First-principles data

crystal & space group & system & theory & result & observed \\
\hline
Li₂BeN₄H₈ & C2, No. 5 & - & HSE06 & computed least direct gap 4.47 eV; density 1.22 g/cm³ & - \\
RuCrCa₂O₆ & P2₁/m, No. 11 & - & r2SCAN & computed least direct gap 0.47 eV & - \\
TaCoTe & R3̄m, No. 166 & - & r2SCAN+rVV10 & computed least direct gap 0.34 eV & - \\
LuOCl & C2/m & - & r2SCAN & computed least direct gap 5.39 eV & - \\
WSrBa₂O₆ & C2, No. 5 & - & HSEsol & computed least direct gap 3.51 eV; density 5.31 g/cm³ & - \\
ordered Sr₀.₅Ca₀.₅HfO₃ & R3, No. 146 & - & PBE0 & computed least direct gap 6.89 eV; density 7.20 g/cm³; energy above competing phases 19 meV/atom & - \\
InCl₃ & R3̄c, No. 167 & non-spin-polarized & r2SCAN & computed least direct gap 2.62 eV & - \\
HgLu₂F₆ & Fm3̄m, No. 225 & - & HSE06 & computed least direct gap 5.03 eV & - \\
Hf3GeO7 & R3m & - & HSE06 & computed least direct gap 4.63 eV; computed band gap with spin-orbit coupling 4.41 eV; density 9.51 g/cm³; energy above competing phases 163 meV/atom & - \\
defect chalcopyrite Ga₂ZnS₄ & I4̄, No. 82 & - & HSE06 & computed least direct gap 3.55 eV & - \\
Tl₃SbS₃ & R3m, No. 160 & - & HSE06 & computed least direct gap 2.10 eV & - \\
InOI & Pmmn, No. 59 & - & HSE06 & computed least direct gap 2.25 eV & - \\
CsPbBr3 & P-1 & - & HSE06 & computed least direct gap 4.22 eV & - \\
Sn₃PbCs₄ & Cc, No. 9 & - & HSE06 & computed least direct gap 1.47 eV & - \\
NbTl₃S₄ & P4̄3m, No. 215 & - & HSEsol & computed least direct gap 3.90 eV; density 3.19 g/cm³; energy above competing phases 68 meV/atom & NbTl3S4 (I-43m): band gap = 2.58 eV \\
MgF2 & Fd-3m & - & PBE & computed least direct gap 6.47 eV & MgF2 (P42/mnm): band gap = 12.2 eV \\
Bi₂O₂S & P4/nmm, No. 129 & - & HSE06 & computed least direct gap 1.32 eV & - \\
HfGeBr₆ & P312, No. 149 & - & HSE06+D3 & computed least direct gap 3.60 eV; density 5.00 g/cm³; energy above competing phases -26 meV/atom & - \\
VSbO4 & Cmmm & - & HSE06 & computed least direct gap 2.63 eV & - \\
CuLa₃O₆ & C2/m, No. 12 & non-spin-polarized & r2SCAN+U & computed least direct gap 1.49 eV & - \\
NaCs₂P₇ & P1, No. 1 & - & HSEsol & computed least direct gap 2.85 eV; density 2.61 g/cm³; energy above competing phases 71 meV/atom & - \\
AsCl₃ & P2₁2₁2₁, No. 19 & - & HSE06 & computed least direct gap 5.33 eV & - \\
Y₂BaO₄ & Cmcm, No. 63 & - & HSE06 & computed least direct gap 4.44 eV & - \\
Fe₃Tl₄Cl₁₂ & I4/mmm, No. 139 & - & r2SCAN+U+rVV10 & computed least direct gap 1.35 eV & - \\